Computed values

| compound | symmetry | system | theory | result |
|---|---|---|---|---|
| HfFePt$_{2}$ | P4/mmm | - | HISS | magnetization M 0.68 μB per atom |
| Ba$_{2}$HfZrO$_{6}$ | P4/mmm | -0.8% biaxial strain in the (001) plane | HSE06 | calculated smallest valence-to-conduction band gap at the same k-point 4.912 eV |
| TaRh2Al | P4/mmm | - | WC | DOS near E$_{F}$ (about ±0.2 eV) 0.504 states/eV per atom; average electron speed at the Fermi level 5.951 10⁵ m/s |
| Pt$_{2}$CuAg$_{5}$ | I4/mmm | - | HSE12 | DOS near E$_{F}$ (about ±0.4 eV) 0.207 states/eV per atom; energy of mixing ΔE$_{mix}$ (reference states: PtCu$_{3}$ and PtAg$_{3}$, both in space group Pm$\bar{3}$m) 35.11 meV per atom |